DFT results

At the PBEsol on rescaled r²SCAN geometries level, the Oᵢ defect in titanium trialuminide (I4/mmm) (a further low-energy site, O surrounded by 3 Al and 1 Ti, offset 1.61 Å from the closest undisplaced Al position) (remark: not checked against measurements) shows a relative energy E_rel with respect to the site most favoured by r2SCAN (O with 3 Al and 2 Ti neighbours, no zero-point correction) of 0.18 eV.

At the RPBE on rescaled r²SCAN geometries level, the Hᵢ defect in trimolybdenum silicide (Pm-3n) (alternative low-energy interstitial position, H with 3 Mo and 1 Si neighbours, 1.75 Å from the nearest Si site of the perfect lattice) (remark: not checked against measurements) shows a ZPE-uncorrected site energy measured from the r2SCAN-preferred hydrogen site (4-fold coordinated by molybdenum) of 0.11 eV.